Computed values

Compound; Symmetry; System; Method; Remark; Static dielectric constant κ; lab value
Sc2InAlN4; Pmmm; at 20 GPa; DFT-PBEsol; doubtful; 44; -
Ga2SeS; P63mc, No. 186; -; PBE+D3(BJ); doubtful; 10; -
magnesia; Fm-3m, No. 225; -2.4% isotropic strain within the (001) plane; DFT-PBE; -; 10; unstrained MgO (cubic, Fm-3m): static permittivity = 9.65 (298 K)
alpha-gallium(III) nitride; -; +2.4% isotropic strain within the (11-20) plane; DFT-PBEsol; -; 11; unstrained GaN (P63mc): static permittivity = 8.9 (300 K)
TiCoBi; F-43m, No. 216; -; DFT-PBEsol; -; 34; -
Li2HOCl; Pnma, No. 62; -; DFT-PBEsol; -; 4; -
RbKS3; Cmc21; -3% uniaxial strain along [001]; DFT-PBEsol; -; 7; -
Mg3SeTe2; I-4m2, No. 119; -; DFT-PBEsol; -; 8; -
α-NaAlO2; R-3m; +1.2% biaxial strain in the (0001) plane; DFT-PBE; -; 9; -
Ba2STe; R-3m, No. 166; +0.75% isotropic strain within the (0001) plane; DFT-PBEsol; -; 14; -
AsAlO3; R3m; -; DFT-PBE; -; 9; -
matlockite-type BaFCl; P4/nmm, No. 129; +1.6% isotropic strain within the (001) plane; DFT-PBE; -; 11; -
MgZn2Te3; P3m1, No. 156; -; DFT-PBEsol; -; 10; -
Cu2GaInO4; P-3m1, No. 164; -; DFT-PBEsol; doubtful; 10; -
Sc2InAlO6; R3, No. 146; at a pressure of 6 GPa; DFT-r2SCAN; -; 14; -
MgZnGe2O6; R3, No. 146; -; DFT (LDA); -; 12; -
bismoclite (bismuthyl chloride); -; at a pressure of 6 GPa; PBE+D3(BJ); -; 27; -
Sc4InAlN6; C2/m; +1% uniaxial strain along [001]; DFT-r2SCAN; -; 45; -
TiPtSi; F-43m, No. 216; -; DFT-PBE; -; 23; -
PbSiC2; P3m1, No. 156; fixed SnSiC2 cell; DFT-r2SCAN; -; 13; -
rock-salt lithium chloride; Fm-3m, No. 225; -1.6% [001] uniaxial strain; DFT-PBEsol; -; 11; unstrained LiCl (Fm-3m): static permittivity = 11.86 (290 K)
In2AlN3; P-3m1; at 8 GPa; DFT-PBE; doubtful; 30; -
orthorhombic tridymite (SiO2); C2221; -; r2SCAN+D3(BJ); -; 4; SiO2 (amorphous, silica glass): static permittivity = 3.8 (298 K)
8H-zinc(II) sulfide; -; +4.5% uniaxial deformation along [0001], cell otherwise fixed; DFT-PBE; -; 10; unstrained ZnS (sphalerite, F-43m): static permittivity = 8.3 (mineral)